{"compound": "Mn-Fe-Pt compound Mn4FePt3", "space_group": "Pmmm, No. 47", "method": "r2SCAN meta-GGA", "mean density of states in a window of roughly ±0.2 eV centred on E_F [states/eV per atom]": 0.320, "DOS spin polarization near E_F [%]": -2.28, "maximum atom-resolved spin moment [Bohr magnetons]": 3.949}
{"compound": "Fe2NiZnC", "space_group": "P4/mmm", "method": "GGA-PBEsol", "cell volume per atom [Å³ per atom]": 10.3}
{"compound": "Ti-Ni-Al compound TiNi6Al", "space_group": "Pmm2, No. 25", "method": "HSE06 hybrid DFT", "mean density of states in a window of roughly ±0.2 eV centred on E_F [states/eV per atom]": 0.283}
{"compound": "tantalum sulfide TaS2", "space_group": "Pa-3, No. 205", "method": "HSE12s", "remark": "doubtful: it includes the strain energy of another functional's geometry", "E − E(P-6m2) [meV/atom]": 505.4}
{"compound": "tantalum rhenium telluride TaReTe4", "space_group": "Pmmn, No. 59", "method": "DFT-LDA", "ΔE_f [eV atom⁻¹]": -0.24}
{"compound": "β-Ge3N4", "system": "+2% equibiaxial strain in (11-20)", "method": "MACE-MPA-0+D3(BJ) (machine-learned potential)", "cell volume per atom [Å³ per atom]": 12.7}
{"compound": "Mn2LaGeSi", "space_group": "I4mm, No. 107", "system": "+1% equibiaxial strain in (001)", "method": "MS-PBEl", "mean density of states in a window of roughly ±0.2 eV centred on E_F [states/eV per atom]": 0.618, "DOS spin polarization near E_F [%]": -47.98, "maximum atom-resolved spin moment [Bohr magnetons]": 2.376, "E_strain [meV/atom]": 2.021, "direction-averaged in-plane stress σ_ip (positive for tension) [GPa]": 2.035}
{"compound": "GaAl3B2N6", "space_group": "P3m1", "system": "at 10 GPa", "method": "PET-OMat-S (machine-learned potential)", "cell volume per atom [Å³ per atom]": 8.9}
{"compound": "Mn-Pt compound Mn2Pt3", "space_group": "I4/mmm, No. 139", "method": "r2SCAN meta-GGA", "remark": "not the ground state", "magnetization M [Bohr magnetons per atom]": 1.84}
{"compound": "lanthanum ruthenium germanide La3Ru2Ge3", "space_group": "C2/m, No. 12", "system": "+2% (010) biaxial strain, out-of-plane dimension fixed", "method": "r2SCAN meta-GGA", "mean density of states in a window of roughly ±0.2 eV centred on E_F [states/eV per atom]": 0.424, "E_strain [meV/atom]": 7.643, "direction-averaged in-plane stress σ_ip (positive for tension) [GPa]": 2.523}
{"compound": "copper scandium telluride CuScTe2", "space_group": "I-42d, No. 122", "method": "SevenNet-l3i5 (machine-learned potential)", "cell volume per atom [Å³ per atom]": 31.0}
{"compound": "RbK2Cu3Sb2", "space_group": "R-3m", "system": "on the lattice of RbK2Cu3As2", "method": "HSE06 hybrid DFT", "calculated bandgap [eV]": 1.63}
{"compound": "lanthanum yttrium lutetium oxide La3YLu2O9", "space_group": "P3m1, No. 156", "system": "-2% equibiaxial strain in (10-10)", "method": "HSE06+BSE", "refractive index n at 589 nm with electron-hole interaction": 2.158}
{"compound": "silver bismuth sulfide AgBiS", "space_group": "P1, No. 1", "method": "GGA-PBEsol", "unit-cell parameter a [Å]": 4.342, "b lattice parameter [Å]": 5.629, "lattice parameter c [Å]": 6.439, "crystallographic density D_x [g/cm³]": 7.750, "avg. NN distance r_NN [Å]": 2.547, "minimum first-shell distance around Ag [Å]": 2.420}
{"compound": "silver cobalt iridium telluride Ag4Co3IrTe8", "space_group": "R-3m, No. 166", "method": "r2SCAN meta-GGA", "cell volume per atom [Å³ per atom]": 25.7}
{"compound": "CO2", "space_group": "C2/c, No. 15", "system": "under an applied pressure of 3 GPa", "method": "EV93", "calculated bandgap [eV]": 7.27}
{"compound": "Pt-Ir-Co compound Pt3Ir2Co5", "space_group": "P3m1, No. 156", "system": "+2.25% equibiaxial strain in (0001)", "method": "PET-OMat-S (machine-learned potential)", "cell volume per atom [Å³ per atom]": 13.7}
{"compound": "2H-AlAgO2", "system": "[0001]–[11-20] shear strain: +4.5%", "method": "r²SCAN0", "remark": "doubtful: the k-points may have missed a band edge, or a crossing of bands", "calculated bandgap [eV]": 3.94, "experiment": "unstrained AlAgO2 (orthorhombic β, Pna21): band gap 2.95 eV"}
{"compound": "indium gallium phosphide InGaP2", "space_group": "R3m, No. 160", "method": "r2SCAN meta-GGA", "cell volume per atom [Å³ per atom]": 22.9}
{"compound": "Ta5Mo3", "space_group": "P4/mmm", "method": "PBEsol+DMFT", "largest long-lived d-shell local moment in the paramagnetic state [Bohr magnetons]": 0.085, "instantaneous d-shell moment (maximum over sites) [Bohr magnetons]": 1.718, "mass enhancement m*/m": 1.049}
{"compound": "Mn-Co-Al compound MnCo2Al3", "space_group": "I4/mmm, No. 139", "method": "GGA-PBEsol", "ΔE_f [eV atom⁻¹]": -0.46}
{"compound": "In3Lu3Se2S4", "space_group": "P1, No. 1", "method": "GGA-PBEsol", "frequency of the lowest Γ-point optical mode (negative values denote imaginary frequencies) [cm-1]": 16.57}
{"compound": "TaNb3AsP3", "space_group": "Cm", "system": "at 20 GPa", "method": "optB88-vdW", "mean density of states in a window of roughly ±0.2 eV centred on E_F [states/eV per atom]": 0.127}
{"compound": "Lu2CuN3", "space_group": "Immm", "method": "r2SCAN meta-GGA", "mean density of states in a window of roughly ±0.2 eV centred on E_F [states/eV per atom]": 0.394}